DFT results

According to r²SCAN, an O atom (bonded to 1 In, 1 Ga and 1 Zn; 3.34 Å from the defect) at interstitial H (charge -1; as a hydroxyl; nearest metals Zn at 2.5 Å, In at 2.7 Å, Zn at 2.7 Å, Ga at 3.0 Å and Zn at 3.2 Å) in low-density non-crystalline InGaZnO4 (mass density 5.24 g/cm³) (remark: such values missed their lab check; a learned potential made the glass; metals trap two of the electrons, and in HSE06 such forms are almost never as stable as charge +1; includes a lasting rearrangement of the glass) has a ¹⁷O C_Q of -5.74 MHz and an electric-field-gradient (EFG) asymmetry η of 0.64.